| crystal | symmetry | case | functional | remark | result |
|---|---|---|---|---|---|
| Ir1 Zr2 | I4/mcm | shear strain of +3% between the [100] and [001] directions | PET-OMat-S (machine-learned potential) | - | E(ε) − E(0) 2.309 meV atom⁻¹; shear stress component 1.240 GPa |
| In3AsS3 | Cm | +3% uniaxial strain along [001] | MACE-MPA-0+D3(BJ) (machine-learned potential) | - | E(ε) − E(0) 3.286 meV atom⁻¹; longitudinal stress in uniaxial tension (+) or compression (−) 1.254 GPa |
| As1 B4 P1 Sb2 | I4̄2m | (001) in-plane biaxial strain of +3% | r2SCAN | - | E(ε) − E(0) 21.78 meV atom⁻¹; mean in-plane stress (negative in compression) 7.303 GPa |
| Br4 Rb2 Se1 | I4/mmm | (110) in-plane biaxial strain of +1% | r2SCAN | - | E(ε) − E(0) 0.442 meV atom⁻¹; mean in-plane stress (negative in compression) 0.180 GPa |
| Hf1 Pt1 Se6 Sn1 | R3 | (0001) in-plane biaxial strain of -1.2% | r²SCAN+D3(BJ) | - | E(ε) − E(0) 2.758 meV atom⁻¹; mean in-plane stress (negative in compression) -1.494 GPa |
| WO3 | P4/nmm | +1.5% shear strain between [001] and [110] | vdW-DF3-opt1 | - | E(ε) − E(0) 0.585 meV atom⁻¹; shear stress component 0.880 GPa |
| As1 Ga3 In1 P1 Sb2 | Pmm2 | under uniaxial strain of -2% in the [001] direction | PBEsol | - | E(ε) − E(0) 2.047 meV atom⁻¹; longitudinal stress in uniaxial tension (+) or compression (−) -1.182 GPa |
| zinc-blende beryllium sulfide | F4̄3m | under uniaxial strain of +2% in the [110] direction | r²SCAN+D3(BJ) | - | E(ε) − E(0) 2.930 meV atom⁻¹; longitudinal stress in uniaxial tension (+) or compression (−) 3.377 GPa |
| zinc metagermanate | Amm2 | under uniaxial strain of +2% in the [010] direction | SevenNet-l3i5 (machine-learned potential) | - | E(ε) − E(0) 3.392 meV atom⁻¹; longitudinal stress in uniaxial tension (+) or compression (−) 3.697 GPa |
| S2 Se4 Zr3 | P3̄m1 | +2% biaxial strain in (0001), no Poisson relaxation | GFN1-xTB (tight binding) | doubtful: it relaxed to a cell whose proportions differ from the given one's by over 8% | E(ε) − E(0) 6.712 meV atom⁻¹; mean in-plane stress (negative in compression) 2.199 GPa |
| Al2 As3 Ga1 | I4̄m2 | (110) in-plane biaxial strain of -1.2% | LDA | - | E(ε) − E(0) 2.407 meV atom⁻¹; mean in-plane stress (negative in compression) -1.433 GPa |
| tetrarooseveltite (bismuth arsenate) | - | (110) in-plane biaxial strain of -1.5% | LDA | - | E(ε) − E(0) 3.711 meV atom⁻¹; mean in-plane stress (negative in compression) -3.187 GPa |
| NaGeSb | P63mc | -1% biaxial strain in the (0001) plane | vdW-DF3-opt2 | - | E(ε) − E(0) 0.930 meV atom⁻¹; mean in-plane stress (negative in compression) -0.368 GPa |
| tetradymite (Bi₂Te₂S) | R3̄m | under uniaxial strain of -3% in the [112̄0] direction | r²SCAN+rVV10 | - | E(ε) − E(0) 5.897 meV atom⁻¹; longitudinal stress in uniaxial tension (+) or compression (−) -1.996 GPa |
| Mg2ZnO3 | I4/mmm | +1.6% uniaxial strain along [001] | TM | - | E(ε) − E(0) 1.610 meV atom⁻¹; longitudinal stress in uniaxial tension (+) or compression (−) 3.539 GPa |
| Cu2CdSnSSe3 | Cm | +1% uniaxial strain along [010] | LDA | - | E(ε) − E(0) 0.465 meV atom⁻¹; longitudinal stress in uniaxial tension (+) or compression (−) 0.739 GPa |